[PBEsol on r2SCAN geometries] Ag on W's site in amorphous Ni55W45, mean over sites (remark: the same calculation in r2SCAN missed its lab check; a learned potential made the glass; only 1 site gave a value; sites were chosen for an easy hop of the host's atom): ΔEa vs W self-diffusion, vacancy hop (barrier difference − binding) = -0.88 eV